| Formula | Space group | Theory | Result | measured |
|---|---|---|---|---|
| TlSe-type InTe | - | r²SCAN+rVV10 | density 6.28 g/cm³; cohesive energy 2.95 eV/atom; states at Fermi level 0.02 per eV per atom | density = 6.29 g/cm³ (tetragonal) |
| Li3TaO4 | P2/c | r²SCAN+rVV10 | density 6.00 g/cm³; energy above competing phases -27 meV/atom; cohesive energy 5.82 eV/atom | - |